First-principles data

| crystal | space group | functional | result |
|---|---|---|---|
| ZrTaAs | I4/mmm, No. 139 | DFT (r2SCAN) | total magnetic moment per atom 0.00 Bohr magnetons per atom |
| LiGdTl | P6_3/mmc, No. 194 | DFT-PBE | theoretical density 8.26 g cm⁻³; energy above the lowest-energy combination of other phases 0 meV per atom; atomization energy per atom 2.73 eV/atom; electronic density of states at the Fermi level N(E_F) 1.02 per eV per atom |